{"compound": "β-Si3N4(0001) (6.0 OH nm⁻², 6.0 NH nm⁻²) covered with 1.3 nm⁻² of adsorbed HF", "system": "cell area 1.50 nm²", "method": "r2SCAN+rVV10", "remark": "a rebuilt layer, which a real surface needn't reach; the starting surface has a lower form", "pre-modification mean Bader charge of surface N that becomes bonded to 1 added H [e]": -2.40, "mean Bader charge of surface N bonded to 1 added H, after modification [e]": -1.99, "initial mean bond distance to back-bonded Si neighbors, intact bonds, for surface N that takes up 1 added H [Å]": 1.716, "avg. N-Si back bond length, modified surface, intact bonds, surface N with 1 added H [Å]": 1.712}
{"compound": "initially bare anatase TiO2(001) surface at an adsorbed HBr coverage of 3.1 nm⁻²", "system": "cell area 1.28 nm²", "method": "r2SCAN+rVV10", "remark": "a rebuilt layer, which a real surface needn't reach; the starting surface has a lower form", "pre-modification mean Bader charge of surface Ti that becomes bonded to 1 added Br [e]": 2.29, "mean Bader charge of surface Ti bonded to 1 added Br, after modification [e]": 2.26, "initial mean bond distance to back-bonded O neighbors, intact bonds, for surface Ti that takes up 1 added Br [Å]": 1.933, "avg. Ti-O back bond length, modified surface, intact bonds, surface Ti with 1 added Br [Å]": 1.924}
{"compound": "surface-fluorinated rutile-type GeO2(110) with initial F densities of 5.6 nm⁻² (terminal) and 5.6 nm⁻² (bridging), after HF adsorption to 7.5 nm⁻²", "system": "cell area 1.07 nm²", "method": "r2SCAN+rVV10", "remark": "a rebuilt layer, which a real surface needn't reach; sensitive to the slab's thickness", "pre-modification mean Bader charge of surface O that becomes bonded to 1 added H [e]": -1.30, "mean Bader charge of surface O bonded to 1 added H, after modification [e]": -1.27, "initial mean bond distance to back-bonded Ge neighbors, intact bonds, for surface O that takes up 1 added H [Å]": 1.894, "avg. O-Ge back bond length, modified surface, intact bonds, surface O with 1 added H [Å]": 1.899}
{"compound": "initially bare Ta(110), after adsorbing 6.5 Cl per nm²", "system": "0.92 nm² cell", "method": "r2SCAN+rVV10", "pre-modification mean Bader charge of surface Ta that becomes bonded to 2 added Cl [e]": -0.12, "mean Bader charge of surface Ta bonded to 2 added Cl, after modification [e]": 0.30, "starting mean length of the surviving Ta–Ta back bonds at surface Ta to which 2 added Cl will be bonded [Å]": 2.825, "mean bond distance from surface Ta carrying 2 added Cl to its back-bonded Ta neighbors, intact bonds, after modification [Å]": 2.858}
{"compound": "initially clean Al(100) after adsorption of 6.3 N atoms per nm²", "system": "cell area 1.27 nm²", "method": "r2SCAN+rVV10", "remark": "a rebuilt layer, which a real surface needn't reach", "pre-modification mean Bader charge of surface Al that becomes bonded to 1 added N [e]": 0.00, "starting mean length of the surviving Al–Al back bonds at surface Al to which 1 added N will be bonded [Å]": 2.836, "mean bond distance from surface Al carrying 1 added N to its back-bonded Al neighbors, intact bonds, after modification [Å]": 2.887}
{"compound": "O-covered buckled-dimer Si0.5Ge0.5(100)-p(2×2) (13.1 O per nm², starting from the bare surface)", "system": "cell area 1.23 nm²", "method": "r2SCAN+rVV10", "remark": "a rebuilt layer, which a real surface needn't reach; one random arrangement of the alloy", "pre-modification mean Bader charge of surface Ge that becomes bonded to 1 added O [e]": -0.13, "mean Bader charge of surface Ge bonded to 1 added O, after modification [e]": 0.65, "starting mean length of the surviving Ge–Ge back bonds at surface Ge to which 1 added O will be bonded [Å]": 2.491, "mean bond distance from surface Ge carrying 1 added O to its back-bonded Ge neighbors, intact bonds, after modification [Å]": 2.519}
{"compound": "α-Al2O3(0001) (initially bare) after replacement of 5.1 O/nm² with 2 Br per O", "system": "cell area 1.37 nm²", "method": "r2SCAN+rVV10", "remark": "a rebuilt layer, which a real surface needn't reach", "pre-modification mean Bader charge of surface Al that becomes bonded to 1 added Br [e]": 2.58, "initial mean bond distance to back-bonded O neighbors, intact bonds, for surface Al that takes up 1 added Br [Å]": 1.833, "avg. Al-O back bond length, modified surface, intact bonds, surface Al with 1 added Br [Å]": 1.853}
{"compound": "GaAs(110) + 3.0 F/nm² (adsorbed on the bare surface)", "system": "cell area 1.35 nm²", "method": "r2SCAN+rVV10", "remark": "a rebuilt layer, which a real surface needn't reach", "⟨q_Bader⟩ before modification, lifted surface Ga bonded to 2 added F [e]": 0.68, "mean Bader charge after the modification, lifted surface Ga bonded to 2 F of the added atoms [e]": 1.36, "⟨d(Ga–As)⟩ before modification (unbroken back bonds, lifted surface Ga bound to 2 added F) [Å]": 2.417, "average length of the intact Ga–As back bonds after surface modification (lifted surface Ga bonded to 2 added F) [Å]": 2.476}
{"compound": "initially clean NbN(100) after O-for-N substitution at 5.2 nm⁻²", "system": "cell area 0.78 nm²", "method": "r2SCAN+rVV10", "remark": "the slab may be too thin", "pre-modification mean Bader charge of surface Nb that becomes bonded to 1 added O [e]": 1.68, "mean Bader charge of surface Nb bonded to 1 added O, after modification [e]": 1.59, "initial mean bond distance to back-bonded N neighbors, intact bonds, for surface Nb that takes up 1 added O [Å]": 2.235, "avg. Nb-N back bond length, modified surface, intact bonds, surface Nb with 1 added O [Å]": 2.214}
{"compound": "SrTiO3(001) (tetragonal, SrO-terminated), starting from the bare surface, with 2.5 O per square nanometre exchanged for 2 F apiece", "system": "cell area 1.21 nm²", "method": "r2SCAN+rVV10", "pre-modification mean Bader charge of surface Ti that becomes bonded to 1 added F [e]": 2.32, "mean Bader charge of surface Ti bonded to 1 added F, after modification [e]": 2.32, "initial mean bond distance to back-bonded O neighbors, intact bonds, for surface Ti that takes up 1 added F [Å]": 1.957, "avg. Ti-O back bond length, modified surface, intact bonds, surface Ti with 1 added F [Å]": 1.922}
{"compound": "initially clean Pd(111) after adsorption of 7.6 O atoms per nm²", "system": "cell area 0.79 nm²", "method": "r2SCAN+rVV10", "remark": "a rebuilt layer, which a real surface needn't reach; its electronic state is in doubt; r2SCAN+rVV10's magnetism here may be an artefact", "pre-modification mean Bader charge of surface Pd that becomes bonded to 1 added O [e]": -0.01, "mean Bader charge of surface Pd bonded to 1 added O, after modification [e]": 0.25, "starting mean length of the surviving Pd–Pd back bonds at surface Pd to which 1 added O will be bonded [Å]": 2.752, "mean bond distance from surface Pd carrying 1 added O to its back-bonded Pd neighbors, intact bonds, after modification [Å]": 2.733}
{"compound": "initially bare Co(0001), after adsorbing 4.8 H per nm²", "system": "0.63 nm² cell", "method": "r2SCAN+rVV10", "pre-modification mean Bader charge of surface Co that becomes bonded to 1 added H [e]": -0.02, "mean Bader charge of surface Co bonded to 1 added H, after modification [e]": 0.08, "starting mean length of the surviving Co–Co back bonds at surface Co to which 1 added H will be bonded [Å]": 2.442, "mean bond distance from surface Co carrying 1 added H to its back-bonded Co neighbors, intact bonds, after modification [Å]": 2.450}